First-principles data

r2SCAN+rVV10 predicts that t-phase Hf0.5Zr0.5O2 (space group P42/nmc) with 12.5 cation% Ti (clamped to the polar phase's (111) plane at -2% biaxial strain, in its own lowest orientation, one quasi-random Hf14Zr14Ti4O64 cell) (remark: the tetragonal cell is distorted, and is tetragonal only on average) has a mean Born effective charge of Ti of 5.34 e, a mean Born effective charge of Hf of 5.32 e, a mean Born effective charge of Zr of 5.36 e and a mean Born effective charge of O of -2.67 e.